Calculated properties

At the AK13 level, triclinic C2H6N10O2 [No. 2] (remark: doubtful) shows an electron effective mass of 5.82 m_0.